Relaxed structures from a DFT study of Au on Al's site at the Sb core of the 90° Shockley partial in AlSb (F-43m)

They can include metastable forms and reference structures, such as a clean host or a free molecule. Learned potentials proposed many of the starting structures, and made any amorphous part.

The defect in the dipole's cell (Al287AuSb288, charge -1, net moment 1 μB), relaxed in r2SCAN:
576
Lattice="21.3824 -21.4636 0.0156 23.9224 21.4636 -0.0279 0 0 17.4789" pbc="T T T"
Sb 22.25 -18.339 0.011
Al 24.749 -17.437 0.014
Sb 24.638 -14.76 0.009
Sb 17.079 -14.737 0.009
Al 19.606 -13.847 0.011
Sb 11.962 -11.167 0.02
Sb 19.566 -11.166 0.009
Sb 27.092 -11.159 0.003
Al 22.092 -10.279 0.007
Sb 22.124 -7.6 0.009
Sb 29.619 -7.623 0.002
Al 32.133 -6.76 0.022
Al 9.371 -6.667 0.018
Al 17.094 -6.686 0.001
Al 24.648 -6.703 0.006
Sb 32.185 -4.092 0.027
Sb 9.276 -3.988 0.019
Sb 24.774 -4.023 0.004
Al 4.171 -3.121 0.015
Al 19.791 -3.123 0.003
Al 27.302 -3.118 -0.001
Sb 20.167 -0.462 -0.001
Al 1.23 0.452 0.027
Sb 23.038 3.124 0.002
Sb 30.748 3.081 -0.007
Sb 38.601 3.106 0.007
Sb 15.641 3.263 -0.005
Al 25.581 4.03 0.005
Al 18.133 4.084 0.006
Sb 33.343 6.64 0.034
Sb 18.206 6.74 0.01
Sb 25.698 6.708 0.004
Al 20.708 7.617 0.004
Al 28.239 7.589 0.013
Al 35.879 7.586 0.002
Sb 13.215 10.255 -0.01
Sb 20.728 10.285 0.009
Sb 28.271 10.274 0.004
Al 15.715 11.135 0.034
Al 23.232 11.187 -0.001
Al 30.803 11.173 0.016
Sb 23.187 13.863 -0.005
Sb 30.771 13.86 -0.003
Al 18.173 14.686 -0.005
Al 25.698 14.758 -0.009
Sb 25.58 17.435 -0.018
Al 20.532 18.319 -0.017
Sb 3.781 -0.454 0.095
Al 8.662 0.431 0.063
Al 33.369 3.922 0.125
Sb 15.68 13.797 0.085
Al 34.683 -3.207 0.211
Al 15.098 0.675 0.32
Sb 35.157 -0.569 0.693
Al 12.734 0.663 1.403
Sb 37.829 -0.633 1.912
Sb 13.322 -3.888 2.02
Al 13.262 -6.593 2.117
Al 26.481 0.455 2.115
Sb 11.945 3.172 2.059
Al 7.072 4.077 2.141
Al 9.48 7.634 2.122
Sb 18.488 -18.32 2.19
Al 21.001 -17.423 2.197
Sb 20.874 -14.749 2.193
Sb 28.37 -14.725 2.171
Al 15.773 -13.864 2.195
Al 23.386 -13.861 2.192
Sb 15.761 -11.166 2.188
Sb 23.339 -11.188 2.189
Sb 30.831 -11.178 2.169
Al 33.35 -10.352 2.186
Al 18.299 -10.269 2.197
Al 25.847 -10.291 2.191
Al 10.697 -10.23 2.211
Sb 33.334 -7.705 2.195
Sb 18.334 -7.581 2.203
Sb 25.865 -7.623 2.19
Sb 10.708 -7.516 2.199
Al 28.376 -6.752 2.185
Al 20.877 -6.698 2.196
Sb 28.449 -4.088 2.183
Sb 5.492 -3.996 2.207
Sb 21.009 -4.018 2.202
Al 38.221 -3.267 2.186
Al 30.95 -3.233 2.203
Al 15.968 -3.064 2.161
Al 23.554 -3.112 2.188
Al 8.018 -3.041 2.243
Sb 31.357 -0.615 2.153
Sb 23.915 -0.447 2.171
Al 19.045 0.446 2.22
Al 42.783 0.475 2.154
Sb 4.611 3.115 2.182
Sb 19.303 3.12 2.191
Sb 26.857 3.12 2.175
Al 37.21 3.941 2.191
Al 21.814 4.026 2.191
Al 29.449 3.975 2.188
Al 14.39 4.151 2.151
Sb 21.933 6.702 2.189
Sb 29.522 6.672 2.187
Sb 37.163 6.653 2.176
Sb 14.456 6.793 2.187
Al 16.967 7.613 2.195
Al 24.448 7.61 2.188
Al 32.079 7.553 2.229
Sb 16.973 10.27 2.211
Sb 24.486 10.29 2.186
Sb 32.097 10.266 2.198
Al 19.47 11.166 2.192
Al 27.009 11.189 2.186
Sb 19.423 13.834 2.191
Sb 26.98 13.872 2.18
Al 21.916 14.744 2.18
Al 29.504 14.784 2.185
Sb 21.792 17.417 2.167
Al 24.282 18.329 2.163
Sb 23.923 21.001 2.17
Al 35.813 -6.804 2.301
Sb 16.551 -0.445 2.256
Al 5.105 0.459 2.252
Sb 34.653 3.019 2.314
Sb 35.747 -4.145 2.437
Sb 7.706 -0.368 2.413
Au 33.755 0.49 2.701
Sb 12.775 -0.403 3.936
Al 38.874 0.457 4.213
Sb 14.506 -7.515 4.34
Al 12.164 -2.999 4.264
Sb 27.601 -0.465 4.335
Sb 41.471 -0.455 4.275
Al 30.131 0.415 4.255
Sb 15.559 3.113 4.315
Al 41.111 4.03 4.345
Al 10.743 4.119 4.268
Sb 10.726 6.775 4.295
Sb 25.559 17.421 4.349
Al 20.53 18.342 4.342
Sb 22.258 -18.335 4.38
Al 24.759 -17.435 4.383
Sb 17.074 -14.752 4.375
Sb 24.633 -14.764 4.377
Al 19.602 -13.859 4.378
Al 27.132 -13.868 4.372
Sb 11.963 -11.181 4.387
Sb 19.567 -11.179 4.375
Sb 27.078 -11.203 4.372
Al 22.093 -10.288 4.375
Al 29.583 -10.328 4.361
Al 14.489 -10.225 4.364
Sb 29.574 -7.677 4.372
Sb 22.127 -7.611 4.374
Al 32.094 -6.885 4.383
Al 17.07 -6.654 4.385
Al 24.646 -6.707 4.373
Al 9.452 -6.542 4.389
Sb 32.077 -4.256 4.375
Sb 39.462 -4.086 4.392
Sb 17.167 -3.966 4.395
Sb 24.768 -4.032 4.37
Sb 9.481 -3.809 4.393
Al 4.143 -3.133 4.379
Al 19.758 -3.104 4.383
Al 27.29 -3.133 4.367
Sb 3.776 -0.462 4.374
Al 15.275 0.427 4.413
Al 1.249 0.46 4.354
Al 22.713 0.455 4.391
Sb 23.053 3.123 4.371
Sb 30.706 3.057 4.386
Sb 38.575 3.123 4.356
Sb 8.248 3.257 4.358
Al 18.061 4.01 4.367
Al 25.596 4.026 4.359
Sb 33.337 6.613 4.432
Sb 18.173 6.685 4.377
Sb 25.714 6.71 4.365
Al 13.22 7.645 4.367
Al 20.68 7.584 4.371
Al 28.254 7.604 4.363
Al 35.874 7.567 4.367
Sb 13.209 10.292 4.375
Sb 20.713 10.257 4.37
Sb 28.297 10.298 4.364
Al 15.724 11.126 4.399
Al 23.217 11.17 4.37
Al 30.833 11.22 4.372
Sb 15.699 13.777 4.436
Sb 23.175 13.847 4.363
Sb 30.839 13.928 4.362
Al 18.174 14.709 4.381
Al 25.684 14.746 4.36
Sb 20.154 -0.444 4.455
Al 33.346 3.88 4.467
Al 34.467 -3.217 4.627
Al 8.826 0.665 4.697
Sb 33.923 -0.61 5.183
Al 11.186 0.654 5.782
Sb 31.31 -0.689 6.365
Sb 11.918 3.167 6.435
Sb 30.833 -11.185 6.545
Sb 15.771 -11.15 6.545
Al 13.256 -6.595 6.546
Sb 13.311 -3.887 6.539
Sb 37.87 -0.502 6.461
Al 26.459 0.472 6.537
Al 42.768 0.46 6.459
Al 14.412 4.039 6.512
Al 21.802 4.012 6.55
Al 29.409 4.011 6.532
Sb 14.441 6.707 6.533
Al 9.486 7.62 6.497
Al 24.446 7.596 6.548
Al 27.005 11.171 6.548
Sb 19.433 13.807 6.55
Sb 26.968 13.852 6.542
Al 21.916 14.748 6.545
Al 29.49 14.757 6.54
Sb 21.795 17.427 6.528
Al 24.287 18.337 6.532
Sb 23.949 21.014 6.508
Sb 18.47 -18.332 6.559
Al 20.989 -17.435 6.565
Sb 20.865 -14.758 6.566
Sb 28.367 -14.721 6.573
Al 23.38 -13.869 6.565
Al 15.799 -13.839 6.558
Sb 23.332 -11.194 6.563
Al 18.309 -10.268 6.558
Al 25.841 -10.298 6.555
Al 33.342 -10.331 6.578
Al 10.697 -10.236 6.57
Sb 33.332 -7.684 6.589
Sb 18.346 -7.588 6.553
Sb 25.855 -7.63 6.56
Sb 10.707 -7.522 6.57
Al 28.367 -6.768 6.558
Al 35.833 -6.835 6.637
Al 20.886 -6.703 6.558
Sb 28.425 -4.109 6.563
Sb 5.465 -4.031 6.554
Sb 21.019 -4.028 6.554
Al 30.935 -3.313 6.55
Al 38.203 -3.18 6.561
Al 7.979 -3.064 6.558
Al 23.561 -3.12 6.557
Al 15.925 -3.033 6.603
Sb 23.933 -0.457 6.566
Al 4.891 0.448 6.601
Al 18.833 0.453 6.624
Sb 4.605 3.125 6.557
Sb 19.277 3.112 6.557
Sb 26.836 3.135 6.552
Al 37.281 4.016 6.573
Al 7.075 4.083 6.57
Sb 21.926 6.692 6.554
Sb 29.505 6.698 6.555
Sb 37.196 6.704 6.552
Al 16.945 7.586 6.561
Al 32.057 7.584 6.582
Sb 16.964 10.25 6.58
Sb 24.482 10.276 6.551
Sb 32.089 10.287 6.563
Al 19.467 11.141 6.555
Sb 35.787 -4.184 6.705
Sb 7.379 -0.444 6.653
Sb 34.752 3.083 6.697
Sb 16.222 -0.363 6.772
Al 35.43 0.483 7.046
Sb 11.152 -0.43 8.296
Al 11.793 -3.028 8.625
Al 30.329 0.448 8.628
Al 39.135 0.44 8.592
Al 10.755 4.101 8.632
Sb 24.639 -14.759 8.749
Sb 17.072 -14.745 8.748
Al 27.127 -13.82 8.744
Sb 19.563 -11.169 8.749
Sb 27.093 -11.157 8.743
Al 14.497 -10.26 8.735
Al 22.09 -10.28 8.748
Al 29.605 -10.286 8.729
Sb 14.538 -7.566 8.708
Sb 29.622 -7.62 8.743
Al 17.092 -6.689 8.742
Al 24.647 -6.703 8.747
Sb 39.466 -4.125 8.717
Sb 17.223 -4.012 8.737
Sb 24.772 -4.023 8.749
Al 19.789 -3.124 8.743
Al 27.299 -3.117 8.741
Sb 20.166 -0.463 8.739
Sb 27.741 -0.455 8.677
Sb 41.646 -0.468 8.681
Al 22.694 0.459 8.727
Sb 8.311 3.119 8.723
Sb 23.038 3.125 8.739
Sb 30.701 3.107 8.713
Sb 38.59 3.087 8.747
Sb 15.642 3.263 8.733
Al 25.58 4.031 8.735
Al 41.112 4.037 8.728
Al 18.134 4.085 8.744
Sb 18.206 6.741 8.747
Sb 25.696 6.708 8.74
Sb 10.719 6.754 8.679
Al 13.225 7.6 8.717
Al 20.709 7.617 8.741
Al 28.236 7.59 8.742
Al 35.873 7.577 8.737
Sb 13.217 10.25 8.728
Sb 20.727 10.285 8.744
Sb 28.27 10.274 8.74
Al 23.232 11.185 8.736
Sb 23.186 13.862 8.731
Sb 30.771 13.86 8.735
Al 18.179 14.678 8.729
Al 25.698 14.757 8.729
Sb 25.579 17.433 8.718
Al 20.538 18.315 8.718
Sb 22.252 -18.339 8.751
Al 24.751 -17.436 8.754
Al 19.601 -13.851 8.752
Sb 11.959 -11.174 8.76
Sb 22.123 -7.601 8.75
Al 32.134 -6.756 8.767
Al 9.37 -6.667 8.756
Sb 32.192 -4.083 8.768
Sb 9.275 -3.988 8.758
Al 4.171 -3.122 8.752
Sb 3.782 -0.455 8.831
Al 8.662 0.43 8.802
Al 1.231 0.451 8.761
Al 33.311 3.944 8.816
Sb 33.329 6.65 8.771
Al 15.719 11.125 8.768
Al 30.802 11.173 8.75
Sb 15.688 13.784 8.811
Al 34.712 -3.272 8.952
Al 15.099 0.675 9.058
Sb 35.256 -0.669 9.494
Al 12.735 0.662 10.141
Sb 37.902 -0.663 10.683
Sb 13.321 -3.889 10.759
Sb 11.946 3.172 10.798
Sb 18.492 -18.322 10.929
Al 21.005 -17.421 10.935
Sb 20.876 -14.747 10.932
Sb 28.37 -14.727 10.91
Al 15.756 -13.888 10.934
Al 23.39 -13.856 10.931
Sb 15.75 -11.184 10.928
Sb 23.346 -11.181 10.929
Sb 30.831 -11.182 10.909
Al 33.35 -10.362 10.925
Al 18.291 -10.279 10.936
Al 25.854 -10.278 10.931
Al 10.696 -10.23 10.949
Sb 33.338 -7.716 10.932
Sb 18.33 -7.589 10.943
Sb 25.88 -7.606 10.929
Sb 10.707 -7.516 10.938
Al 20.873 -6.702 10.936
Al 28.393 -6.724 10.924
Al 13.261 -6.594 10.856
Sb 5.49 -3.997 10.945
Sb 21.005 -4.021 10.943
Sb 28.49 -4.047 10.923
Al 38.258 -3.306 10.932
Al 31.003 -3.181 10.945
Al 15.967 -3.064 10.901
Al 23.549 -3.113 10.929
Sb 31.332 -0.505 10.876
Sb 23.903 -0.446 10.916
Al 26.464 0.463 10.859
Al 42.794 0.474 10.884
Sb 4.613 3.114 10.921
Sb 19.304 3.122 10.931
Sb 26.843 3.127 10.916
Al 37.184 3.891 10.929
Al 21.817 4.027 10.931
Al 29.427 3.993 10.924
Al 7.072 4.075 10.88
Al 14.391 4.149 10.891
Sb 37.136 6.614 10.916
Sb 21.933 6.703 10.928
Sb 29.511 6.684 10.927
Sb 14.458 6.791 10.926
Al 9.48 7.63 10.861
Al 16.969 7.611 10.934
Al 24.449 7.609 10.928
Sb 16.975 10.267 10.949
Sb 24.485 10.289 10.925
Sb 32.093 10.274 10.937
Al 19.472 11.162 10.93
Al 27.009 11.186 10.925
Sb 19.427 13.83 10.928
Sb 26.979 13.87 10.919
Al 21.919 14.741 10.918
Al 29.503 14.783 10.923
Sb 21.795 17.414 10.904
Al 24.285 18.326 10.901
Sb 23.931 20.999 10.906
Al 35.831 -6.857 11.041
Al 8.017 -3.042 10.982
Sb 16.551 -0.445 10.996
Al 19.046 0.448 10.96
Al 5.104 0.457 10.991
Al 32.066 7.566 10.965
Sb 34.535 3.036 11.055
Sb 35.792 -4.208 11.164
Sb 7.706 -0.369 11.152
Al 33.781 0.455 11.397
Sb 12.774 -0.403 12.674
Al 12.163 -2.999 13.004
Sb 41.505 -0.459 13.014
Al 30.105 0.452 13.016
Al 38.924 0.457 12.971
Al 10.743 4.117 13.008
Sb 10.726 6.773 13.034
Sb 22.261 -18.335 13.118
Al 24.761 -17.434 13.122
Sb 17.072 -14.753 13.113
Sb 24.634 -14.763 13.116
Al 19.602 -13.859 13.115
Al 27.133 -13.867 13.11
Sb 11.961 -11.182 13.125
Sb 19.568 -11.179 13.114
Sb 27.079 -11.201 13.111
Al 22.094 -10.287 13.114
Al 29.583 -10.328 13.098
Al 14.488 -10.227 13.103
Sb 29.574 -7.675 13.109
Sb 22.13 -7.609 13.113
Sb 14.505 -7.516 13.078
Al 32.095 -6.894 13.116
Al 17.069 -6.655 13.124
Al 24.65 -6.703 13.111
Al 9.451 -6.541 13.128
Sb 32.087 -4.26 13.107
Sb 39.479 -4.103 13.147
Sb 17.165 -3.967 13.135
Sb 24.774 -4.028 13.108
Sb 9.48 -3.809 13.132
Al 4.143 -3.134 13.119
Al 19.755 -3.104 13.123
Al 27.298 -3.128 13.105
Sb 3.777 -0.463 13.114
Sb 27.592 -0.456 13.079
Al 1.251 0.459 13.093
Al 22.709 0.457 13.137
Sb 15.559 3.113 13.055
Sb 23.053 3.125 13.114
Sb 30.676 3.089 13.138
Sb 38.571 3.117 13.093
Sb 8.248 3.255 13.097
Al 18.061 4.011 13.107
Al 25.596 4.029 13.109
Al 41.111 4.031 13.078
Sb 18.173 6.686 13.118
Sb 25.712 6.713 13.109
Al 13.22 7.64 13.106
Al 20.681 7.584 13.112
Al 28.252 7.604 13.113
Al 35.876 7.567 13.11
Sb 13.212 10.287 13.114
Sb 20.712 10.257 13.112
Sb 28.296 10.298 13.108
Al 15.729 11.113 13.144
Al 23.217 11.169 13.111
Al 30.831 11.221 13.115
Sb 23.175 13.846 13.105
Sb 30.838 13.929 13.102
Al 18.183 14.694 13.126
Al 25.685 14.744 13.101
Sb 25.558 17.419 13.09
Al 20.543 18.334 13.085
Sb 20.151 -0.443 13.197
Al 15.274 0.427 13.153
Al 33.3 3.939 13.242
Sb 33.326 6.646 13.176
Sb 15.709 13.761 13.189
Al 34.51 -3.304 13.342
Al 8.825 0.664 13.436
Sb 34.006 -0.683 13.868
Al 11.186 0.653 14.521
Sb 31.361 -0.677 15.069
Sb 37.91 -0.504 15.197
Al 42.778 0.462 15.208
Sb 11.918 3.166 15.175
Al 9.486 7.62 15.235
Sb 18.472 -18.331 15.293
Al 20.991 -17.433 15.301
Sb 20.867 -14.756 15.303
Sb 28.367 -14.721 15.311
Al 23.382 -13.867 15.303
Al 15.803 -13.836 15.298
Sb 23.335 -11.191 15.302
Sb 30.834 -11.186 15.282
Sb 15.773 -11.147 15.283
Al 18.311 -10.266 15.297
Al 25.844 -10.294 15.294
Al 33.343 -10.333 15.314
Al 10.697 -10.234 15.31
Sb 33.334 -7.685 15.324
Sb 18.347 -7.586 15.292
Sb 25.861 -7.625 15.298
Sb 10.706 -7.521 15.308
Al 28.374 -6.761 15.296
Al 20.887 -6.702 15.296
Al 13.256 -6.594 15.284
Sb 28.439 -4.098 15.297
Sb 5.465 -4.03 15.295
Sb 21.02 -4.027 15.292
Sb 13.311 -3.886 15.278
Al 30.955 -3.308 15.285
Al 38.207 -3.186 15.304
Al 7.978 -3.064 15.298
Al 23.562 -3.118 15.295
Al 15.924 -3.033 15.342
Sb 23.937 -0.456 15.308
Al 4.89 0.448 15.342
Al 26.465 0.473 15.294
Sb 4.605 3.124 15.297
Sb 19.276 3.112 15.297
Sb 26.839 3.136 15.303
Al 14.411 4.039 15.253
Al 21.802 4.014 15.293
Al 29.415 4.008 15.32
Al 37.287 4.022 15.313
Al 7.075 4.083 15.309
Sb 14.441 6.707 15.274
Sb 21.925 6.693 15.296
Sb 29.507 6.696 15.307
Sb 37.199 6.709 15.293
Al 16.945 7.584 15.304
Al 24.446 7.596 15.293
Al 32.056 7.59 15.342
Sb 16.964 10.248 15.33
Sb 24.482 10.277 15.293
Sb 32.088 10.291 15.307
Al 19.467 11.139 15.299
Al 27.005 11.171 15.292
Sb 19.435 13.805 15.3
Sb 26.967 13.852 15.284
Al 21.918 14.747 15.288
Al 29.49 14.757 15.282
Sb 21.797 17.426 15.276
Al 24.29 18.336 15.275
Sb 23.956 21.014 15.251
Al 35.835 -6.836 15.382
Sb 7.378 -0.445 15.394
Al 18.831 0.454 15.365
Sb 34.751 3.099 15.419
Sb 35.79 -4.184 15.47
Sb 16.22 -0.362 15.512
Al 35.482 0.513 15.723
Sb 11.152 -0.43 17.036
Al 39.136 0.456 17.347
Sb 14.539 -7.562 17.446
Al 11.793 -3.028 17.365
Sb 27.777 -0.462 17.411
Sb 41.644 -0.464 17.425
Al 30.397 0.415 17.41
Al 10.755 4.103 17.372
Sb 10.718 6.756 17.418
Al 27.126 -13.822 17.482
Al 14.501 -10.255 17.474
Al 29.604 -10.288 17.466
Sb 39.457 -4.116 17.47
Sb 17.224 -4.01 17.476
Al 22.696 0.459 17.468
Sb 8.311 3.12 17.463
Al 41.119 4.044 17.461
Al 13.224 7.603 17.458
